First-principles data

Calculations on orthorhombic Ti2AgAl3 (space group Amm2, no. 38) with GGA-PBEsol yield a density of states within about 0.4 eV of the Fermi energy of 0.648 states/eV per atom, a spin polarisation in the vicinity of the Fermi level of -0.82 % and a largest local spin magnetic moment μ_spin of 0.153 Bohr magnetons. With HSE06 hybrid DFT, we obtain for a P atom occupying an O lattice site (site 10 of 10) in orthorhombic BaTa6O16 (space group Amm2, no. 38) (3.12% P-doped) a lattice parameter a of 3.851 Å, a b of 10.25 Å, a c-axis lattice parameter of 15.67 Å, an average nearest-neighbor distance at the 3-coordinate dopant site of 2.535 Å and a relative change in volume per atom of 2.880 %. Calculations on a neutral Ga-site vacancy (site 1 of 2) in tetragonal BaSrGa2Al2 (space group P4mm, no. 99) (relative to the pure elements, supercell of 24 atoms) with r2SCAN+SOC yield an energy of formation of 2.25 eV. Calculations on a neutral C vacancy in Hf4AuC2S (space group P-6m2) (32-atom cell, from the pure elements) with GGA-PBEsol yield an energy of formation of 2.88 eV.